DFT results

With DFT (PBEsol), we obtain for TaVO₄ [Cmmm, #65] a density of states within about 0.2 eV of the Fermi energy of 0.547 states/eV per atom, a spin polarization near the Fermi level of 88.81 % and a largest local spin magnetic moment μ_spin of 1.361 μ_B.